Relaxed structures from a DFT study of the reaction Rh(acac)(cod)* + O* → Rh(cod)* + CH3C(O)2CHC(CH3)O* on Rh(211) precovered with 7.9 O per nm²

They can include metastable forms and reference structures, such as a clean host or a free molecule. Learned potentials proposed many of the starting structures, and made any amorphous part.

A slab (O14Rh120), relaxed in rev-vdW-DF2 with the first 60 atoms held:
134
Lattice="13.4753 0 0 -2.6951 13.2031 0 0 0 27.5" pbc="T T F"
Rh 6.738 0 6
Rh -0.27 1.32 6
Rh 6.199 2.641 6
Rh -0.808 3.961 6
Rh 5.66 5.281 6
Rh -1.347 6.601 6
Rh 5.121 7.922 6
Rh -1.887 9.242 6
Rh 4.582 10.562 6
Rh -2.426 11.883 6
Rh 2.156 0.44 6.778
Rh 8.624 1.76 6.778
Rh 1.617 3.081 6.778
Rh 8.085 4.401 6.778
Rh 1.078 5.721 6.778
Rh 7.546 7.042 6.778
Rh 0.539 8.362 6.778
Rh 7.007 9.682 6.778
Rh 0 11.002 6.778
Rh 6.468 12.323 6.778
Rh 11.05 0.88 7.556
Rh 4.043 2.2 7.556
Rh 10.511 3.521 7.556
Rh 3.504 4.841 7.556
Rh 9.972 6.161 7.556
Rh 2.965 7.482 7.556
Rh 9.433 8.802 7.556
Rh 2.426 10.122 7.556
Rh 8.894 11.443 7.556
Rh 1.887 12.763 7.556
Rh 0 0 8.334
Rh 6.468 1.32 8.334
Rh -0.539 2.641 8.334
Rh 5.929 3.961 8.334
Rh -1.078 5.281 8.334
Rh 5.39 6.601 8.334
Rh -1.617 7.922 8.334
Rh 4.851 9.242 8.334
Rh -2.156 10.562 8.334
Rh 4.312 11.883 8.334
Rh 8.894 0.44 9.112
Rh 1.887 1.76 9.112
Rh 8.355 3.081 9.112
Rh 1.347 4.401 9.112
Rh 7.816 5.721 9.112
Rh 0.808 7.042 9.112
Rh 7.277 8.362 9.112
Rh 0.27 9.682 9.112
Rh 6.738 11.002 9.112
Rh -0.269 12.323 9.112
Rh 4.312 0.88 9.89
Rh 10.78 2.2 9.89
Rh 3.773 3.521 9.89
Rh 10.241 4.841 9.89
Rh 3.234 6.161 9.89
Rh 9.702 7.482 9.89
Rh 2.695 8.802 9.89
Rh 9.163 10.122 9.89
Rh 2.156 11.443 9.89
Rh 8.624 12.763 9.89
Rh 13.197 1.323 10.644
Rh 12.121 6.597 10.645
Rh 5.118 7.916 10.638
Rh 11.585 9.242 10.625
Rh 4.571 10.563 10.642
Rh 11.045 11.882 10.626
Rh 6.734 0 10.662
Rh 6.205 2.643 10.665
Rh 12.665 3.961 10.653
Rh 5.656 5.28 10.662
Rh 2.137 0.452 11.442
Rh 8.612 1.766 11.44
Rh 1.615 3.087 11.419
Rh 8.076 4.394 11.439
Rh 1.078 5.712 11.416
Rh 7.543 7.021 11.399
Rh 0.529 8.348 11.437
Rh 6.985 9.678 11.398
Rh -0.022 10.999 11.42
Rh 6.455 12.34 11.401
Rh 11.027 0.877 12.183
Rh 4.048 2.209 12.172
Rh 10.509 3.521 12.175
Rh 3.49 4.845 12.18
Rh 9.954 6.156 12.183
Rh 2.956 7.477 12.165
Rh 9.419 8.785 12.152
Rh 2.42 10.115 12.152
Rh 8.873 11.45 12.153
Rh 1.89 12.758 12.158
Rh 6.41 1.283 13.043
Rh 12.888 2.619 13.005
Rh 5.874 3.966 13.037
Rh 12.349 5.287 13.012
Rh 5.327 6.617 13.04
Rh 11.84 7.958 12.986
Rh 4.808 9.234 12.978
Rh 11.3 10.557 13.015
Rh 10.775 13.162 12.987
Rh 4.239 11.84 13.061
Rh 0.166 9.66 13.746
Rh 6.774 10.943 13.75
Rh -0.382 12.29 13.743
Rh 1.807 1.725 13.833
Rh 0.737 7.05 13.826
Rh 7.288 8.436 13.751
Rh 8.914 0.361 14.134
Rh 7.809 5.805 14.13
Rh 8.316 3.072 14.158
Rh 1.228 4.382 14.272
Rh 9.167 10.124 14.403
Rh 4.286 0.852 14.502
Rh 10.846 2.216 14.538
Rh 3.783 3.521 14.533
Rh 10.309 4.853 14.539
Rh 3.265 6.156 14.531
Rh 9.797 7.613 14.471
Rh 2.737 8.823 14.484
Rh 2.11 11.438 14.501
Rh 8.76 12.681 14.471
O 7.362 1.448 14.732
O 0.319 2.683 14.737
O 6.805 4.198 14.729
O -0.266 5.597 14.743
O 6.335 7.026 14.695
O 5.345 11.862 14.701
O 1.978 7.318 15.446
O 1.297 9.874 15.369
O 0.709 12.507 15.386
O 3.024 1.966 15.465
O 10.35 0.559 15.579
O 9.679 3.351 15.626
O 9.206 6.183 15.579
O 2.674 4.674 15.656
